## Cr₂Ti₂N₃ in I4/mmm
SOGGA results
heat of formation: -1.25 eV/atom

## Al₃PAs₂ in I4̄m2
DFT (r2SCAN) results
V/N: 22.0 A^3/atom

## PtRaCl₆ in R3̄m, +1.5% biaxial strain in the (0001) plane, other dimensions held
SG4 results
median optical excitation energy: 6.071 eV
strain energy per atom: 0.537 meV atom⁻¹
direction-averaged in-plane stress σip (positive for tension): 0.350 GPa

## HfBaS₃ in R3̄
hybrid DFT (HSE06) results
computed bandgap: 3.51 eV